Computed values

According to DFT-r2SCAN, BaN$_7$Si$_4$Yb [P6$_3$mc] has an absolute local spin moment on Yb including SOC of 0.84 μ_B and a total m$_s$ (with SOC) of 0.91 μB per formula unit.